## acid hydrolysis of the Ge–O bond in the GeO2 cluster model Ge(OH)3-OGe(OH)3 by aqueous H3O⁺, explicit solvation by 3 further H2O, 1 mol dm⁻³ etchant, by an associative mechanism
ωB97M-V/C-PCM//B3LYP-D4 results
remark: this method missed its lab check; probably too high, as the hydronium must stay beside the bond
Gibbs free energy of the product complex relative to the separated reactants at 25 °C: 48.9 kJ mol⁻¹

## aqueous cleavage of the In-O bond of In(OH)2(H2O)-OZn(OH)(H2O)2 (a cluster model of an oxide of In, Ga, Zn or Sn, such as IGZO or ITO) by HCl, explicit solvation by 3 extra waters, 1 molar etchant in preassociated form, bond from metal to entering group formed first
ωB97M-V/SMD//B3LYP-D4 results
remark: this method missed its lab check; includes the metal's uptake of water; the metal may hold too few waters; forms with a further bridge, which can be much lower, were left out
Gibbs free energy of the product complex relative to the separated reactants at 25 °C: -56.2 kJ mol⁻¹

## the aqueous cleavage of the Si-N bond of Si(NH2)2(OH)-N(SiH3)2 (a cluster model of silicon nitride) by H3PO4, 3 further explicit waters, etchant at 1 mol/L, associative path
r²SCAN-D4/SMD//B3LYP-D4 results
remark: this method missed its lab check
Gibbs free energy of the product complex relative to the separated reactants at 25 °C: -37.3 kJ mol⁻¹

## OH⁻-induced Si–Si cleavage of Si(OH)3-SiH3 in water (cluster model for Si), explicit solvation by 3 further H2O, 1 mol dm⁻³ etchant, by an associative mechanism
r²SCAN-D4/SMD//B3LYP-D4 results
remark: this method missed its lab check
Gibbs free energy of the product complex relative to the separated reactants at 25 °C: -117.2 kJ mol⁻¹

## aqueous cleavage of the Si-Si bond of SiH(OH)-SiH2 in the ring SiH(OH)(SiH2)4 (a cluster model of amorphous silicon) by F⁻, explicit solvation by 3 further H2O, 1 mol dm⁻³ etchant, by an associative mechanism
ωB97M-V/SMD//B3LYP-D4 results
remark: this method missed its lab check
Gibbs free energy of the product complex relative to the separated reactants at 25 °C: -66.7 kJ mol⁻¹

## ethylenediamine-mediated aqueous-phase reaction of H2O with the silicon cluster model SiH(SiH3)2-SiH3 that breaks the Si–Si bond, explicit solvation by 3 further H2O, 1 mol dm⁻³ etchant, by an associative mechanism
r²SCAN-D4/SMD//B3LYP-D4 results
remark: this method missed its lab check
Gibbs free energy of the product complex relative to the separated reactants at 25 °C: -30.3 kJ mol⁻¹

## aqueous cleavage of the In-O bond of [In(OH)3-OSi(OH)3]⁻ (a cluster model of a silicate of In) by F⁻, 3 additional explicit water molecules, 1 M etchant, pathway in which the metal first binds the incoming group
ωB97M-V/C-PCM//B3LYP-D4 results
remark: this method missed its lab check; continuum solvation is poor at so high a charge; includes the metal's uptake of water; the metal may hold too few waters; forms with a further bridge, which can be much lower, were left out
Gibbs free energy of the product complex relative to the separated reactants at 25 °C: 8.2 kJ mol⁻¹

## dimer opening by OH⁻ in water at the Si-Si bond of SiF-Si (silicon cluster model: Si9 cage from Si(100), H-terminated), explicit solvation by 3 further H2O, 1 mol dm⁻³ etchant, by an associative mechanism
PBE0-D3(BJ)/SMD//B3LYP-D4 results
remark: this method missed its lab check
Gibbs free energy of the product complex relative to the separated reactants at 25 °C: -89.0 kJ mol⁻¹

## Si-N cleavage reaction in the SiN_x wet etch by aqueous HCl (model cluster SiF3-NHSiH3), associative route in 1 M pre-associated etchant with 3 extra explicit solvent waters
ωB97M-V/C-PCM//B3LYP-D4 results
remark: this method missed its lab check
Gibbs free energy of the product complex relative to the separated reactants at 25 °C: -27.4 kJ mol⁻¹

## aqueous-phase silicon–nitrogen bond hydrolysis assisted by NH3 in silicon nitride modeled as the SiF3-NHSiH3 cluster, explicit solvation by 3 further H2O, 1 mol dm⁻³ etchant, by an associative mechanism
r²SCAN-D4/SMD//B3LYP-D4 results
remark: this method missed its lab check
Gibbs free energy of the product complex relative to the separated reactants at 25 °C: -70.4 kJ mol⁻¹

## aqueous cleavage of the Si-Si bond of Si(OH)-Si across the dimer of a nine-atom cage cut from Si(100) and capped with H (a cluster model of silicon) by F⁻, explicit solvation by 3 further H2O, 1 mol dm⁻³ etchant, by an associative mechanism
PBE0-D3(BJ)/SMD//B3LYP-D4 results
remark: this method missed its lab check
Gibbs free energy of the product complex relative to the separated reactants at 25 °C: -37.8 kJ mol⁻¹

## splitting of Si(GeH3)(OH)2-GeH3 (model cluster for SiGe) at its Si–Ge bond by the OH⁻ anion together with the N(CH3)4⁺ cation in aqueous medium, associative route in 1 M pre-associated etchant with 3 extra explicit solvent waters
ωB97M-V/SMD//B3LYP-D4 results
remark: this method missed its lab check
Gibbs free energy of the product complex relative to the separated reactants at 25 °C: -118.3 kJ mol⁻¹

## aqueous cleavage of the Hf-O bond of Hf(OH)3-OTi(OH)3 (a cluster model of doped or mixed HfO2) by HCl, explicit solvation by 3 extra waters, 1 molar etchant in preassociated form, bond from metal to entering group formed first
LC-ωPBE-D3(BJ)/SMD//B3LYP-D4 results
remark: this method missed its lab check; includes the metal's uptake of water; the metal may hold too few waters; forms with a further bridge, which can be much lower, were left out
Gibbs free energy of the product complex relative to the separated reactants at 25 °C: -44.7 kJ mol⁻¹

## the aqueous cleavage of the Si-Si bond of SiH2(OH)-Si(SiH3)3 (a cluster model of silicon) by F⁻, 3 further explicit waters, etchant at 1 mol/L, associative path
PBE0-D3(BJ)/SMD//B3LYP-D4 results
remark: this method missed its lab check
Gibbs free energy of the product complex relative to the separated reactants at 25 °C: -33.6 kJ mol⁻¹

## aqueous cleavage of the Si-N bond of Si(OPO(OH)2)(OH)2-NHSiH3 (a cluster model of nitride in phosphoric acid) by F⁻, explicit solvation by 3 further H2O, 1 mol dm⁻³ etchant, by an associative mechanism
PBE0-D3(BJ)/SMD//B3LYP-D4 results
remark: this method missed its lab check
Gibbs free energy of the product complex relative to the separated reactants at 25 °C: -76.5 kJ mol⁻¹

## the aqueous cleavage of the Al-N bond of Al(OH)2(H2O)-NHAl(OH)2(H2O) (a cluster model of AlN) by HF2⁻, 3 further explicit waters, etchant at 1 mol/L, a path on which the metal first binds the new group
LC-ωPBE-D3(BJ)/SMD//B3LYP-D4 results
remark: this method missed its lab check; includes the metal's uptake of water; the metal may hold too few waters; forms with a further bridge, which can be much lower, were left out
Gibbs free energy of the product complex relative to the separated reactants at 25 °C: -91.9 kJ mol⁻¹

## the aqueous cleavage of the Si-O bond of Si(OH)3-OSn(OH)3 (a cluster model of a silicate of Sn) by acid hydrolysis with H3O⁺, 3 further explicit waters, etchant at 1 mol/L, associative path
ωB97M-V/C-PCM//B3LYP-D4 results
remark: this method missed its lab check; includes the metal's uptake of water; the metal may hold too few waters; forms with a further bridge, which can be much lower, were left out
Gibbs free energy of the product complex relative to the separated reactants at 25 °C: -26.3 kJ mol⁻¹

## OH⁻-induced Si–Si cleavage of SiH2(OH)-SiH2F in water (cluster model for Si), explicit solvation by 3 further H2O, 1 mol dm⁻³ etchant, by an associative mechanism
ωB97M-V/SMD//B3LYP-D4 results
remark: this method missed its lab check
Gibbs free energy of the product complex relative to the separated reactants at 25 °C: -107.9 kJ mol⁻¹

## aqueous cleavage of the Si-O bond of SiF2-O in the ring SiF2O(SiH2O)4 (a cluster model of SiO2) by F⁻, explicit solvation by 3 further H2O, 1 mol dm⁻³ etchant, by an associative mechanism
ωB97M-V/C-PCM//B3LYP-D4 results
remark: this method missed its lab check
Gibbs free energy of the product complex relative to the separated reactants at 25 °C: -9.0 kJ mol⁻¹

## the aqueous cleavage of the Si-C bond of Si(OH)3-C≡CH (a cluster model of a low-k film, as made or after a plasma) by HF2⁻, 3 further explicit waters, etchant at 1 mol/L, associative path
ωB97M-V/SMD//B3LYP-D4 results
remark: this method missed its lab check
Gibbs free energy of the product complex relative to the separated reactants at 25 °C: -62.0 kJ mol⁻¹

## NH2O⁻-induced Si–Si cleavage of Si(SiH3)(OH)2-SiH3 in water (cluster model for Si), explicit solvation by 3 further H2O, 1 mol dm⁻³ etchant, by an associative mechanism
LC-ωPBE-D3(BJ)/SMD//B3LYP-D4 results
remark: this method missed its lab check
Gibbs free energy of the product complex relative to the separated reactants at 25 °C: -104.1 kJ mol⁻¹

## aqueous-phase silicon–nitrogen bond hydrolysis assisted by NH3 in silicon nitride modeled as the Si(NHSiH3)2F-NHSiH3 cluster, explicit solvation by 3 further H2O, 1 mol dm⁻³ etchant, by an associative mechanism
ωB97M-V/SMD//B3LYP-D4 results
remark: this method missed its lab check
Gibbs free energy of the product complex relative to the separated reactants at 25 °C: -4.1 kJ mol⁻¹

## aqueous cleavage of the Si-O bond of Si(OH)3-OAl(OH)3⁻ (a cluster model of a silicate of Al) by H3PO4, explicit solvation by 3 further H2O, 1 mol dm⁻³ etchant, by an associative mechanism
ωB97M-V/SMD//B3LYP-D4 results
remark: this method missed its lab check; includes the metal's uptake of water; the metal may hold too few waters; forms with a further bridge, which can be much lower, were left out
Gibbs free energy of the product complex relative to the separated reactants at 25 °C: -5.0 kJ mol⁻¹

## rupture of the Si–N bond of Si(NH2)3-N(SiH3)2 (a model cluster for silicon nitride) by a water molecule with the aid of ethane-1,2-diamine in aqueous solution, explicit solvation by 3 further H2O, 1 mol dm⁻³ etchant, by an associative mechanism
LC-ωPBE-D3(BJ)/SMD//B3LYP-D4 results
remark: this method missed its lab check
Gibbs free energy of the product complex relative to the separated reactants at 25 °C: -5.6 kJ mol⁻¹